VPdPt in No. 59 by mBEEF => mean density of states in a window of roughly ±0.4 eV centred on E$_F$ 0.724 states/eV per atom